Computed values

ZrB2 [P6/mmm], point defect Ge_i by optB86b-vdW on r2SCAN geometries (remark: not checked against measurements; may not be converged with the cell's size; it pushes an atom of B off its site) → heat of solution of Ge from bulk germanium 8.42 eV
monoclinic HfO2 [P21/c], Nb on Hf's site next to Sr on Hf's site, in its lowest form at each charge by hybrid DFT (HSE06) (remark: not checked against measurements) → lowest principal value of the defect elastic dipole, q = -1, Fermi energy at the valence-band maximum (expansion positive) 7.4 eV, intermediate principal value of the elastic dipole tensor (positive = expansive) for charge state -1, Fermi level at the VBM 13.1 eV, maximum eigenvalue of the elastic dipole tensor Pij for q = -1 and EF = E_VBM (positive = expansive) 18.6 eV
interstitial H atom near the interface of a HfSiO4 layer on Si(001), 0.2 Å into the amorphous HfSiO4 from interface 2, the lower (001) face of Si against HfSiO4, bonded to 2 Si at charge +1, bonded to 1 Si at charge -1 by TASK (remark: one site in one model; the same calculation in HSE06 missed its lab check) → effective U for charge state 0 0.22 eV
clean Mo(110) surface, surface Mo atom (bonded to 10 Mo, and to Mo of the adsorbate; 0.1 Å above the adsorbate-free surface's top heavy atom) beside intact adsorbed Mo(C6H6)2, coverage 0.89 × 10¹⁴ cm⁻² by RPBE ΔSCF on r2SCAN+rVV10 geometries (remark: its lab check passed, but had no case like this; partly dissociated, with a bond stretched by over 18%) → EB(Mo 3d5/2) (EF = 0, calibrated to one experimental line) 227.71 eV, Mo 3d5/2 CLS relative to the substrate component -0.19 eV
Pt2Si [I4/mmm], free-standing (112) slab, 1.22 nm thick,, 6 atomic layers thick, [11-1] transport direction, T = 300 K by PBEsol on rescaled r2SCAN geometries (remark: not checked against measurements) → ballistic conductance per unit width at E − EF = -0.2 eV 9.34 G₀/nm, ballistic conductance per unit width at E − EF = -0.1 eV 9.08 G₀/nm, ballistic conductance per unit width at E − EF = +0.1 eV 8.23 G₀/nm, ballistic conductance per unit width at E − EF = +0.2 eV 10.2 G₀/nm
single Ru adatom on monolayer h-BN under 3% of biaxial tension by r2SCAN+rVV10 (remark: this method missed its lab check on metal adatoms) → ΔE_ads from the free atom (negative = exothermic) -1.170 eV
gaseous MoCl5(AsH3), name: (arsine)pentachloromolybdenum by binary-encounter-Bethe (BEB) theory on G0W0 levels//ωB97X-D3(BJ) (remark: not checked against measurements) → maximum total electron-impact ionization cross section 28.1 Å², peak position of the electron-impact ionization cross section 66 eV
α-cristobalite SiO2(101) with a single-silanol density of 4.9 nm⁻², band of the torsion of OH bonded to Si (one mode per cell) at the reacting site before the step Hf-O-H* + InMe3 → Hf-O-InMe2* + CH4 (earlier: HfCl4 binds at O-H and loses Cl as HCl, then H2O replaces the grafted group's Cl with OH, releasing HCl (three times)), simulation cell of 1.6 nm² by DFT (PBEsol) (remark: such values missed their lab check in r2SCAN+rVV10) → harmonic frequency ω 870 cm^-1
gaseous SiCl(OMe)3, name: chlorotrimethoxysilane by CCSD(T)//ωB97X-D3(BJ) (remark: not checked against measurements; the ion is at best metastable) → AEA -0.82 eV, anion VDE 1.96 eV
hydroxylated α-Al2O3(0001), with 15.3 bridging OH per nm², reaction O-AlMeCl* + H2O2 → O-AlCl(OMe)* + H2O (oxidant's insertion; following O-H* + AlMe2Cl → O-AlMeCl* + CH4; the grafted Al is bonded to one O and two OH of the surface), 1.37 nm² cell by HSE06-D3(BJ)//r2SCAN+rVV10 → calculated thin-slab band gap with surface states for the starting surface 5.56 eV, highest occupied level of the slab relative to the vacuum level before the reaction -6.87 eV, vacuum-referenced LUMO level of the slab prior to the reaction -1.31 eV, calculated band gap of the thin slab after the reaction step (surface states included, any gas-phase product removed) 5.94 eV, vacuum-referenced highest occupied level of the reacted slab once any volatile product has desorbed -7.09 eV, E_LUMO − E_vac of the slab after reaction, with any gaseous byproduct removed -1.15 eV
amorphous In-Ga-Zn oxide (In:Ga:Zn = 2:3:1), In atom (bonded to 6 O; 3.90 Å from the defect) at interstitial H (charge -1; as H on metal; nearest metals In at 1.8 Å, Ga at 1.9 Å, In at 2.5 Å, Zn at 2.6 Å and In at 3.2 Å) by DFT (r2SCAN) (remark: such values missed their lab check, which had only other elements; a learned potential made the glass; usually not the lowest form at this charge) → ¹¹⁵In nuclear quadrupole coupling constant (C_Q) 194 MHz, EFG asymmetry parameter η 0.74
amorphous multicomponent oxide with In, Ga and Zn cations in a mole ratio of 1:2:1, O atom (bonded to 1 In and 2 Ga at 1.87 to 2.19 Å), defect-free quenched configuration #5 by DFT (r2SCAN) (remark: such values missed their lab check; a learned potential made the glass) → NQCC C_Q for ¹⁷O 5.72 MHz, EFG asymmetry parameter η 0.46